First-principles data

SrCaSe4 (C2) by PBE0 -> calculated band gap 2.11 eV
SnGa2ZnN4 (I-4, No. 82) by HSE06 -> calculated band gap 1.98 eV
BeCu2SnSeS3 (P1) by GW (G0W0 from r2SCAN) -> calculated band gap 1.23 eV
B3N2P (Imm2, No. 44), (100) biaxial strain, ε = -1% by HSE06 -> calculated band gap 1.73 eV
Cu4Sc4O4SSe3 (P4mm, No. 99) by optB86b-vdW -> calculated band gap 1.34 eV
AlB2As3 (I-4m2, No. 119), pressure: 7.5 GPa by Hartree-Fock -> calculated band gap 6.83 eV
MgGa2GeN4 (I-42m), on the lattice of MgGa2SnN4 by DD-r2SCANH+SOC -> calculated band gap 3.20 eV
Ga5NiSc (P4/mmm, No. 123) by MS1 -> calculated band gap 0.00 eV